{"compound": "FeGa2S5", "space_group": "Pmn21", "method": "HSE06+D3", "net spin moment [μ_B/atom]": 0.50}
{"compound": "tetragonal MgC", "space_group": "No. 123", "method": "r2SCAN+rVV10", "net spin moment [μ_B/atom]": 0.00}
{"compound": "PbCu2O4", "space_group": "P42/mmc", "method": "DFT-r2SCAN", "net spin moment [μ_B/atom]": 0.00}
{"compound": "monoclinic SnIn₂O₄", "space_group": "No. 15", "method": "r2SCAN+rVV10", "net spin moment [μ_B/atom]": 0.00}
{"compound": "hexagonal Nb₃TiSe₆", "space_group": "No. 182", "method": "r2SCAN+rVV10", "net spin moment [μ_B/atom]": 0.00}
{"compound": "orthorhombic FeMnBeO₄", "space_group": "No. 62", "method": "r2SCAN+U", "net spin moment [μ_B/atom]": 0.00}
{"compound": "cubic CoMg₆O₈", "space_group": "No. 225", "method": "r2SCAN+U", "net spin moment [μ_B/atom]": 0.00}
{"compound": "CuMg2GaS4", "space_group": "I-4", "method": "DFT-r2SCAN", "net spin moment [μ_B/atom]": 0.00}
{"compound": "orthorhombic Ra₂SiO₄", "space_group": "No. 62", "method": "DFT-r2SCAN", "net spin moment [μ_B/atom]": 0.00}
{"compound": "monoclinic CuFeC₂O₆", "space_group": "No. 14", "method": "r2SCAN+U+rVV10", "net spin moment [μ_B/atom]": 0.00}
{"compound": "trigonal Zr₂GaScNaN₅", "space_group": "No. 156", "method": "r2SCANh", "net spin moment [μ_B/atom]": 0.00}
{"compound": "Co2FeSi", "space_group": "Fm-3m", "method": "DFT-r2SCAN", "net spin moment [μ_B/atom]": 1.50, "observed": "saturation moment per atom = 1.5 μB (L2_1, 5 K, bulk, prepared at 1000 C)"}
{"compound": "orthorhombic trigermanium tetranitride", "space_group": "No. 31", "method": "DFT-r2SCAN", "net spin moment [μ_B/atom]": 0.00}
{"compound": "orthorhombic BiNi₂Mg", "space_group": "No. 38", "method": "r2SCAN+rVV10", "remark": "the magnetic order is undecided", "net spin moment [μ_B/atom]": 0.00}
{"compound": "orthorhombic PdNiBa₂O₅", "space_group": "No. 51", "method": "r2SCAN+U", "net spin moment [μ_B/atom]": 0.00}
{"compound": "orthorhombic ScSmS₃", "space_group": "No. 63", "method": "r2SCAN+rVV10", "remark": "4f moments left out", "net spin moment [μ_B/atom]": 0.00}